Calculated properties

formula  case  functional  remark  result
unsupported 8-cation-layer (101) slab cleaved from ferroelectric o-ZrO₂ (Pca21)  polar along c, each face carrying 2 H₂O per 37 Å² cell, with 1 H⁺ fewer on the positive face and 1 more on the negative face  r2SCAN+rVV10  not checked against measurements  average length of the bond from H₂O to its 1 coordinating metal ion at the negative polar termination 2.29 Å; mean q_Bader of H₂O bound to 1 cation (P− surface) 0.02 e
6-cation-layer free-standing (100) slab of C2/m θ-Al₂O₃  hkl for a 11.8 × 2.9 × 5.6 Å cell, 2×1 in-plane cell, +2 H₂O per face per 33 Å²  r2SCAN+rVV10  not checked against measurements  ⟨M–H₂O⟩ bond length for surface H₂O on 1 metal center 1.98 Å; average Bader charge on surface H₂O species coordinated to 1 metal atom -0.05 e
unsupported 6-cation-layer (101) slab cleaved from ferroelectric o-Hf₀.₅Zr₀.₅O₂ (Pca21)  Ps along c, interleaved Hf and Zr atomic layers, each surface carrying 3 H₂O and the positive one donating 1 H⁺ to the negative one, counts per 37 Å² cell  r2SCAN+rVV10  not checked against measurements  average length of the bond from H₂O to its 1 coordinating metal ion at the negative polar termination 2.35 Å; mean q_Bader of H₂O bound to 1 cation (P− surface) 0.00 e
isolated slab with 8 metal-atom layers built from bulk P42/nmc HfO₂ in the (100) orientation  indices for (a, b, c) = (3.6, 3.6, 5.2) Å, 2 H₂O(ads) per 37 Å² on each side  r2SCAN+rVV10  not checked against measurements  ⟨M–H₂O⟩ bond length for surface H₂O on 1 metal center 2.26 Å; average Bader charge on surface H₂O species coordinated to 1 metal atom 0.02 e